When Rh5Ir4 (I4/mmm) is calculated with r2SCAN meta-GGA, the nearest neighbours (Ir–Ir) is 2.66 Å and the nearest neighbours (Rh–Rh) is 2.69 Å. We ran r2SCAN meta-GGA on Ca6In5Al intermetallic (Cmmm, No. 65) and found that its nearest neighbours (Ca–Al) is 3.28 Å and its nearest neighbours (Ca–In) is 3.28 Å. When MgRhIn4 intermetallic (I4/mcm, No. 140) is calculated with r2SCAN meta-GGA, the nearest neighbours (Mg–Rh) is 2.72 Å and the nearest neighbours (Rh–In) is 2.85 Å. We ran r2SCAN meta-GGA on NbNi4Al intermetallic (C2/m, No. 12) and found that its nearest neighbours (Nb–Ni) is 2.51 Å, its nearest neighbours (Ni–Ni) is 2.51 Å and its nearest neighbours (Ni–Al) is 2.52 Å. We ran r2SCAN meta-GGA on copper indium oxide (Cu2In2O5) (P2/c, No. 13) and found that its nearest neighbours (Cu–O) is 1.92 Å and its nearest neighbours (In–O) is 2.13 Å. When potassium yttrium plutonium sulfide (K2Y2PuS6) (C2/m, No. 12) is calculated with r²SCAN+rVV10, the nearest neighbours (Pu–S) is 2.69 Å, the nearest neighbours (Y–S) is 2.73 Å and the nearest neighbours (K–S) is 3.19 Å. When MgTiRhAl (F-43m) is calculated with r2SCAN meta-GGA, the nearest neighbours (Mg–Al) is 2.70 Å, the nearest neighbours (Mg–Ti) is 2.70 Å and the nearest neighbours (Ti–Rh) is 2.70 Å. We ran r2SCAN meta-GGA on Y2Zn3Al intermetallic (Imm2, No. 44) and found that its nearest neighbours (Zn–Zn) is 2.40 Å, its nearest neighbours (Zn–Al) is 2.47 Å and its nearest neighbours (Y–Zn) is 3.10 Å.